Formula	Symmetry	Functional	Formation enthalpy [eV atom⁻¹]
SrMgPt2Si2	No. 164	DFT (PBEsol)	-0.86